Calculated properties

[HSE06] ScPtPd2 [P4/mmm, no. 123]: bulk modulus K = 171 GPa
[r2SCAN+D3(BJ)] Sr2KTl3O4 [Cm, no. 8]: bulk modulus K = 38 GPa
[PBEsol] FrCdCl3 [Pm-3m]: bulk modulus K = 36 GPa
[PBEsol] ZrNbAl [P6_3/mmc, no. 194]: bulk modulus K = 138 GPa